When RhCl3* + Zn* → RhCl2* + ZnCl* on Rh(111) (15.9 Zn/nm² precoverage) (slab area 1.01 × 10⁻¹⁴ cm² per cell) is calculated with optB88-vdW//rev-vdW-DF2 (remark: the same calculation in rev-vdW-DF2 missed its lab check on clean surfaces' barriers; only an estimate, as no saddle converged; a reactant or product has no intact minimum; it binds differently on the clean surface), the E_TS(covered) − E_TS(clean), both relative to the gas phase is 4.23 eV.

When the decomposition of adsorbed Mo(N(CH3)2)4 to adsorbed Mo(CH3NCH2)(N(CH3)2)3 and adsorbed H on molybdenum (110) precovered with 14.3 zinc atoms per square nanometer (slab area 1.75 × 10⁻¹⁴ cm² per cell) is calculated with RPBE//rev-vdW-DF2 (remark: the barrier may be too high, as the path starts above the reactants' lowest state; it binds differently on the clean surface), the E_TS(covered) − E_TS(clean), both relative to the gas phase is 3.33 eV.

When the reaction Ru(C6H6)(chd)* → Ru(cyclo[CCHCHCHCHCH])(chd)* + H* on Ru(10-15) precovered with 5.9 CO per nm² (1.69 nm² cell, chd: 1,3-cyclohexadiene) is calculated with RPBE//rev-vdW-DF2, the E_TS(covered) − E_TS(clean), both relative to the gas phase is 1.25 eV.